O-for-Se substitution in a freestanding 2H-phase MoSe₂ monolayer / DFT-HSE06 (remark: a lower bound, as the guest's own compounds aren't counted; not checked against measurements) / formation energy at q = 0 under molybdenum-rich conditions with O₂ gas as the oxygen source -2.30 eV / formation energy at q = 0 under selenium-rich conditions with O₂ gas as the oxygen source -1.15 eV
adsorbed SiH₃F on Si-terminated Mo₃Si(110) / rev-vdW-DF2 (remark: this method missed its lab check) / adsorption energy, with more negative values meaning stronger binding -1.56 eV / E_f [HF(g)/SiH₄(g)/H₂(g) reference] -2.66 eV
α-cristobalite SiO₂(101) surface with 2.4 OSi(CH3)3 and 2.4 OH groups per nm², C atom (in a molecule with no bond to the surface; bonded to O and 2 C; one of 2 alike) of intact adsorbed acetylacetone (enol), coverage 0.61 per nm² / r²SCAN ΔSCF on r²SCAN+rVV10 geometries (remark: its lab check passed, but had no case like this; one of several forms of this termination; at best metastable, as a reacted form is lower) / C 1s BE (vs. E_vac of the adsorbate-free surface, one-point calibration to experiment) 292.40 eV
baddeleyite-type hafnium oxide, Au dopant on a Hf site, net spin 0 μB at charge +1 and 1 μB at charge 0, in a metastable form at charge 0 / DD-r²SCAN (remark: one charge is never the lowest (negative U); such values missed their lab check) / Franck–Condon energy E_FC in final charge state +1, from the ground-state geometry of initial charge state 0 1.29 eV / S_HR in charge state +1, from the geometry of charge state 0 25 / ħω_eff, charge state q = +1, along the +1/0 configuration coordinate 46 meV / Franck–Condon energy E_FC in final charge state 0, from the ground-state geometry of initial charge state +1 1.37 eV / S_HR in charge state 0, from the geometry of charge state +1 31 / ħω_eff, charge state q = 0, along the +1/0 configuration coordinate 39 meV
amorphous form of Ga₂O₃, Ga atom (bonded to 5 O; 2.40 Å from the defect) at an O vacancy holding one H (charge +1; as H on metal; the missing O was bonded to 3 Ga; nearest metals Ga at 1.8 Å, Ga at 1.9 Å, Ga at 2.4 Å, Ga at 3.3 Å and Ga at 3.6 Å) / HSE06 on r²SCAN geometries (remark: such values missed their lab check; a learned potential made the glass) / nuclear quadrupole coupling constant C_Q of ⁷¹Ga 7.2 MHz
unsupported w-ZnO(0001) film (P6_3mc, 2 cation layers), 2×2 cell, with 2 × (F⁻ added on the positive face and H⁺ added on the negative face) per 36 Å² cell / r²SCAN+rVV10 (remark: not checked against measurements; sensitive to the arrangement of H; the k-mesh can miss a band edge) / ionization potential (IP) on the positive-polarization side 6.74 eV / ionisation energy at the polarisation's negative face 5.10 eV / electron affinity of the positive polar surface 4.73 eV / electron affinity of the negative polar surface 3.08 eV / theoretical band-gap energy (counting any surface states) 2.02 eV
bare MgO(100), etch step *Mg + *OH + HF(g) → *Mg-F + H2O(g) (HF turning OH into H2O; once the site has reacted with 1 HF), 1.41 nm² cell / r²SCAN+rVV10 / shift in the out-of-plane dipole per cell relative to the pre-step surface (positive toward vacuum, after reaction and loss of any volatile product) 0.09 e Å
Ge(110) with a single hydrogen atom chemisorbed on each first-layer germanium atom, etch step (*Ge)(*GeH)2GeF + HF(g) + NH3(g) → (*Ge)(*GeH)GeF2 + *GeH2 + NH3(g) (HF breaking the Ge-Ge chain bond, with NH3 as the proton's relay), 1.36 nm² cell / transition-state theory on rev-vdW-DF2//r²SCAN+rVV10 (remark: r2SCAN+rVV10 missed its lab check on barriers) / common logarithm of the rate coefficient in s⁻¹ for crossing the barrier from the adsorbed state at 25 °C -20.9 / common logarithm of the rate coefficient in s⁻¹ for crossing the barrier from the adsorbed state at 250 °C -6.7 / common logarithm of the rate coefficient in s⁻¹ for crossing the barrier from the adsorbed state at 600 °C 0.9
gas-phase reaction Al(C2H5)2Cl → Al(C2H5)2 + Cl / a collision-limit estimate on r²SCAN-D4//PBE0-D3(BJ) with Lindemann falloff (remark: not checked against measurements) / lg(k_upper / s⁻¹) at 300 °C, 100 Pa of N₂ -29.2
In2O3 (Ia-3) with Cl on 4.17% of the O sites (1.9×10²¹ cm⁻³), periodic array of neutral dopants, at the undoped r2SCAN lattice, no spin-orbit coupling / TASK on r²SCAN geometries (remark: not checked against measurements) / number of free electrons per dopant atom 1
clean (100) surface of TiN, reaction Ru(chd)(CO)3 → Ru(chd)(CO)2* + CO* (Ru(chd)(CO)3 = tricarbonyl(1,3-cyclohexadiene)ruthenium) at a full inhibitor layer of acetylacetone (enol) (bound by Hacac → C5H7O2* + ½ H2; 3.4 per nm²), 1.78 nm² cell, gas at 10 Pa / transition-state theory on optB88-vdW//r²SCAN+rVV10 (remark: not checked against measurements; from a constrained structure, not a true saddle; with estimated vibrations) / log10 of the reactive uptake coefficient at 250 °C -32.9
bare W(110) versus amorphous Si₃N₄ with 4.3 NH₂ and 4.3 NH per nm², initial uptake of MoOF4 after the inhibitor (dimethylamino)trimethylsilane (100 Pa; a full layer wherever it stays), precursor at 10 Pa / transition-state theory on optB88-vdW//r²SCAN+rVV10 (no better than guessing on published processes) (remark: r2SCAN+rVV10 missed its lab check on sticking probabilities; first steps on ideal surfaces, not a film's selectivity; one patch of a glass that a learned potential made; the slab has a lower form; this approach missed its lab check on selectivity; uptake on W(110) may be too low) / log10 of the uptake rate ratio of W(110) to Si₃N₄ at 550 °C 0.0
amorphous InGaZnO4 of low density (5.53 g/cm³), O atom (bonded to 2 In and 2 Zn; 2.70 Å from the defect) at interstitial H (charge +1; as a hydroxyl; nearest metals In at 2.6 Å, In at 2.6 Å, Ga at 2.8 Å, Zn at 3.1 Å and In at 3.1 Å) / DFT-r2SCAN (remark: such values missed their lab check; a learned potential made the glass; includes a lasting rearrangement of the glass) / C_Q (e²qQ/h) of ¹⁷O 2.47 MHz / electric field gradient asymmetry parameter 0.79
bcc Mo(110)/Mo(110) interface with 7.1 × 10¹⁴ S atoms/cm² between the two sides, listed from the bottom up, close-packed rows parallel / DFT-r2SCAN (remark: an idealized interface) / areal Bader charge density of the S -7.3 e/nm²
S substituting for Si at the coincidence interface of tetragonal WSi2(110) with Si-terminated 3C-SiC(111), one solute atom per 0.71 nm², matched at 4:9 surface cells, rotated by 0.2°, SiC strained by -1.7% and -2.5% / DFT-PBEsol (remark: the same calculation in r2SCAN missed its lab check; an idealized interface, with no sites tried inside the SiC; includes a transfer of charge that parted faces wouldn't have) / Rice-Wang ΔW_sep per solute, solute retained on the cleaved SiC surface (< 0 embrittling) -0.91 eV
Cu (space group Fm-3m), Mo-O pair (Mo on Cu's site and interstitial O), 108-site supercell, 1.91 Å apart, sharing 4 host neighbours, O beside 5 Cu / DFT-r2SCAN / minimum O-Cu distance 1.98 Å
scission of chemisorbed SiBr into Br and Si adatoms on Si-terminated TaSi₂(101̄2) / optB88-vdW//rev-vdW-DF2 (remark: not checked against measurements) / ΔE_rxn (species adsorbed separately) -0.22 eV
clean strained-Si (001) surface (2×1, −3.0% in-plane strain), reaction Si2H6(g) → SiH3* + SiH3* (dissociative adsorption; the two halves go to facing atoms of two dimer rows) at whichever two nearby dimer atoms give the lowest path (bare Si and bare Si), 2.22 nm² cell / transition-state theory on rev-vdW-DF2//r²SCAN+rVV10 (remark: r2SCAN+rVV10 missed its lab check on barriers; a state with two lone dangling bonds may have a lower, spin-polarized form) / log10(rate/s⁻¹) per free site from the gas at 1 Torr, 400 °C 1.7 / log10(rate/s⁻¹) per free site from the gas at 1 Torr, 600 °C 1.8 / log10(rate/s⁻¹) per free site from the gas at 1 Torr, 800 °C 1.9 / log10(rate/s⁻¹) per free site from the gas at 1 Torr, 1000 °C 2.0 / log10 of the rate coefficient in s⁻¹ for crossing the barrier out of the adsorbed state at 400 °C 8.2 / log10 of the rate coefficient in s⁻¹ for crossing the barrier out of the adsorbed state at 600 °C 9.1
gas-phase ligand exchange Cu(iPr-amd) + SiH2Cl2 → CuCl + SiH2ClN(C(CH3)(NCH(CH3)2))(CH(CH3)2), iPr-amd: N,N'-diisopropylacetamidinate / PBE0-D3(BJ)//ωB97X-D3(BJ) (remark: not checked against measurements; the saddle lies below the separated products; a lower saddle may exist) / activation enthalpy at 298 K relative to the separated reactants on the singlet surface -52.7 kJ mol⁻¹
In3 cluster on W(110), lowest form found, unreacted with the surface / DFT-PBEsol (remark: the same calculation in r2SCAN+rVV10 missed its lab check) / average adatom–adatom binding energy per atom of the cluster, isolated-adatom reference (positive = attractive) 0.18 eV / reaction energy for cluster(N) → cluster(N−1) + isolated adatom, all adsorbed 0.29 eV / cohesive energy per atom of the adsorbed cluster, including its bonding to the surface, vs. free atoms (positive = bound) 3.49 eV
AlN(0001), with NH2 on three in four of the top Al atoms and NH3 on the rest, carrying the product of Mo(CO)6 → Mo(CO)5* + CO, reaction Mo(CO)5* + H2 → Mo(CO)4(H2)* + CO, 1.00 nm² cell / HSE06-D3(BJ)//r²SCAN+rVV10 (remark: not checked against measurements; a lower path may exist; the ligand could probably leave far faster unaided; the polar slab has an unscreened field; the saddle may be that of another motion) / activation barrier from the adsorbed state 1.33 eV / E_TS − E(separated reactants) 1.24 eV
molybdenum–xenon neutral-atom pair in isolation, lowest electronic state found, relative to the separate atoms / scalar-relativistic PBE0 (remark: not checked against measurements) / interaction energy at a separation of 1.4 Å 60.02 eV / interaction energy at a separation of 1.5 Å 40.76 eV / interaction energy at a separation of 1.6 Å 27.85 eV / interaction energy at a separation of 1.8 Å 13.16 eV / interaction energy at a separation of 2 Å 6.396 eV / interaction energy at a separation of 2.2 Å 3.377 eV
ruthenium (Ru) (space group P6₃/mmc, no. 194), Al–Al solute pair (both atoms on Ru lattice sites), 96-site supercell / DFT-r2SCAN (remark: this method missed its lab check on indium's pairs in Cu and Ag; the interaction reaches far, so further shells and periodic images may matter) / E_bind for the most energetically favourable geometry found (positive if bound) 0.098 eV
CH₃NH(a) → CH₃(a) + NH(a) on the (110) face of CsCl-prototype RuSi terminated by both Ru and Si / harmonic transition-state theory on optB88-vdW//rev-vdW-DF2 (remark: the same calculation in rev-vdW-DF2 missed its lab check on barriers) / log10 of the forward rate constant in s⁻¹ at 200 °C -5.1 / log10 of the forward rate constant in s⁻¹ at 300 °C -1.9 / log10 of the forward rate constant in s⁻¹ at 400 °C 0.3 / log₁₀(k_−1/s⁻¹), reverse step, per site with θ = 1 for each reacting adsorbate, T = 300 °C -3.4
4H-silicon carbide (space group P6₃mc, no. 186), H interstitial defect next to an O dopant on a C site, 4H polytype, charge +1, on the C site with 4 Si at 1.88 to 1.90 Å, atom: C with 4 Si at 1.88 to 1.93 Å, 3.1 Å from the defect / HSE06 ΔSCF on r²SCAN geometries (remark: such values missed their lab check) / carbon 1s core-electron binding energy minus its value at the same site in the defect-free lattice 0.69 eV / C 1s BE shift referenced to the mean over C sites in the pristine host 0.67 eV
polar orthorhombic (Pca21) Hf₀.₅Zr₀.₅O₂ with Ti on 6.25% of the cation sites, (001) film at -1% biaxial strain, one quasi-random Hf15Zr15Ti2O64 cell, uniform polarization reversal with oxygen crossing the cation planes, through Pbcm / r²SCAN+rVV10 (remark: this method missed its lab check; real films switch at far lower fields) / homogeneous-switching coercive field from the path's steepest slope, forward 15.0 MV/cm / intrinsic coercive field from the maximum slope of the switching path, backward 15.1 MV/cm
gas-phase dissociative ionization e⁻ + Rh(thd) → Rh + thd⁺ (rearranged) + 2 e⁻, thd: 2,2,6,6-tetramethyl-3,5-heptanedionato / PBE0-D3(BJ)//ωB97X-D3(BJ) (remark: not checked against measurements; a ground state's spin is unsure; an atom's spin-orbit lowering may be too small) / 0 K thermochemical limit for the reaction 9.39 eV
reaction Ti(N(CH3)2)2(C2H5)Cl* + H* → Ti(N(CH3)2)2Cl* + C2H6* on Al-terminated γ-TiAl(110) / rev-vdW-DF2 (remark: this method puts whole depositions too far uphill) / ΔE_rxn (species adsorbed separately) -0.21 eV
wurtzite GaN (space group P63mc), Ge on N's site, net spin 2 μB at charge +1 and 1 μB at charge 0 / DFT-r2SCAN (remark: such barriers missed their lab check, and real ones can be far lower) / electron capture barrier from Marcus theory (initial charge state +1) 0.59 eV / Marcus hole-capture barrier, q = 0 0.06 eV
zincblende indium phosphide (space group F4̄3m, no. 216), H interstitial defect next to a N dopant on a P site, in its lowest form at each charge / DFT-r2SCAN / lowest principal value of the force dipole tensor at defect charge q = 0 (positive when it dilates the crystal) -6.1 eV / intermediate eigenvalue of the elastic dipole tensor in charge state 0 (positive for lattice expansion) -6.1 eV / highest principal component of the elastic dipole tensor, P_max (charge state 0, positive for expansion of the host) 4.1 eV
gas-phase reaction Zn(GeH3)Cl → ZnCl + GeH3 / PBE0-D3(BJ) / bond strength as the dissociation enthalpy at T = 298 K 282.2 kJ mol⁻¹ / ΔS_rxn at 298 K and 1 bar 153 J/(mol K)
gas-phase ion-pair formation e⁻ + Bi(NMe2)2 → Bi(NMe2)⁺ + NMe2⁻ + e⁻ / PBE0-D3(BJ)//ωB97X-D3(BJ) (remark: not checked against measurements) / 0 K thermochemical limit for the reaction 7.82 eV